DFT results

| compound | symmetry | case | experiment | functional | remark | result |
|---|---|---|---|---|---|---|
| PtNi3 | R-3m | (11-20) face, thickness t = 5.2 Å | - | LDA | - | density of states within about 0.2 eV of the Fermi level 1.961 states/eV per atom; spin polarisation near the Fermi level -81.70 %; largest spin moment on one atom 0.811 μB |
| ruthenium monosulfide (RuS) | P4/nmm | - | - | HSE06+D3(BJ) | - | density of states within about 0.2 eV of the Fermi level 0.208 states/eV per atom; mean Fermi velocity 6.124 10⁵ m/s |
| Mg3La3AuIn2 | P31m | neutral La vacancy, 27-atom cell | - | PBEsol | - | density of states within about 0.4 eV of the Fermi level 0.872 states/eV per atom |
| BaLaAu4 | P6/mmm | (11-20) surface, 4.8 Å film | - | MACE-MPA-0 (machine-learned potential) | - | surface energy 0.64 J/m² |
| Lu4Pd3PtSi4 | C2 | - | - | BEEF-vdW | doubtful: it includes the strain energy of another functional's geometry | energy of mixing from LuPtSi and LuPdSi in the I41md structure -0.073 meV/atom |
| CaZrNi2Sb2 | R3m | (11-20) face, thickness t = 8.7 Å | - | r2SCAN+rVV10 | doubtful: it includes the strain energy of another functional's geometry | surface energy 1.51 J/m² |
| Ba2Pt4NiGe3 | P-4m2 | neutral Pt vacancy (site 1 of 3), 30-atom cell, from the pure elements | - | HSE06 | doubtful: it includes the strain energy of another functional's geometry | formation energy 1.66 eV |
| RbAgH2Br4 | I222 | (010) face, thickness t = 4.0 Å | - | TASK | - | electron affinity 0.97 eV |
| Sc4Pt2PdCu | R-3m | Pt-site Ga, site fraction 1/8 | - | PBEsol | - | density of states within about 0.4 eV of the Fermi level 0.658 states/eV per atom |
| Y2InN | R-3m | P substituting for N, 1 in 7 | - | HSE06 | - | substitution energy 0.59 eV |
| Y2Ni2Sn | - | (100) film, about 7 Å thick (on the ordered crystal's own axes), with Pt for the outermost Ni | - | BEEF-vdW | - | work function 3.41 eV |
| Pd3NiGe4 | Pm | Ge-site Sn (next to 2 Ge, 2 Ni and 4 Pd), site fraction 1/16 | - | HSE06 | doubtful: it includes the strain energy of another functional's geometry | substitution energy 0.08 eV |
| HgZn4S2Te3 | Cm | (010) face, thickness t = 6.2 Å | - | r2SCAN | - | electron affinity 3.60 eV |
| Ca2MoN3 | P-1 | - | - | MACE-MPA-0+D3(BJ) (machine-learned potential) | - | lowest optical phonon at the zone centre (negative if imaginary) 89.11 cm⁻¹ |
| MgO | Fm-3m | - | band gap = 7.7 eV (direct, optical) | r2SCAN+D3(BJ) | - | calculated band gap 5.88 eV |
| BaCa2P2 | P-3m1 | (10-11) face, thickness t = 3.6 Å | - | optB88-vdW | doubtful: it includes the strain energy of another functional's geometry | surface energy 0.62 J/m² |
| ZnTeMoO6 | P21212 | 2D sheet, 2-layer slab | - | r2SCAN+rVV10 | - | ionization energy 8.13 eV |
| SrCa3Au4 | P4/mmm | neutral Ca vacancy (site 2 of 3), 32-atom host supercell | - | r2SCAN | - | density of states within about 0.4 eV of the Fermi level 0.598 states/eV per atom |
| Ag6ZnGa | P4/mmm | neutral H at an interstitial site, 32-atom host supercell | - | SOGGA | - | density of states within about 0.4 eV of the Fermi level 0.277 states/eV per atom |
| AlGeSe | C2/m | - | - | r2SCAN+D3(BJ) | - | volume 24.1 Å³ per atom |
| GaAlNP | Pmc21 | N-site O, site fraction 1/8 | - | r2SCAN+D4 | - | substitution energy -1.71 eV |
| Zr6AlAs2 | P-62m | (10-10) face, thickness t = 6.3 Å | - | PET-OMat-S (machine-learned potential) | - | surface energy 1.38 J/m² |
| YbScBi4O8I2 | I4/mmm | - | - | MACE-MPA-0 (machine-learned potential) | - | bulk modulus 65 GPa |
| Y2Pt6Al | C2/m | (001) surface, 12.0 Å film | - | PBEsol | - | work function 4.78 eV |